DFT results

* Cd12S10TeSe (space group P1): r2SCAN formation energy -0.76 eV atom⁻¹
* PtPdGe (space group P-62m): PET-OMat-S (machine-learned potential) formation energy -0.49 eV atom⁻¹
* ThCr2Si2-type BaPd2As2: PBEsol formation energy -0.76 eV atom⁻¹
* alpha-MoO3 (space group Pnma), sheet, 1 layer: LDA (remark: doubtful: it includes the strain energy of another functional's geometry) formation energy -2.02 eV atom⁻¹
* ScInO3 (space group R3c): SevenNet-l3i5+D3(BJ) (machine-learned potential) formation energy -2.61 eV atom⁻¹
* Fe3Sn (space group Fm-3m): LDA (remark: doubtful: it includes the strain energy of another functional's geometry) formation energy 0.13 eV atom⁻¹
* ordered Si1.75Ge1.25N4 (space group P1): PBE+D3 (remark: doubtful: it includes the strain energy of another functional's geometry) formation energy -0.71 eV atom⁻¹
* Ti3SiO8 (space group Immm): PBE (remark: doubtful: it includes the strain energy of another functional's geometry) formation energy -2.83 eV atom⁻¹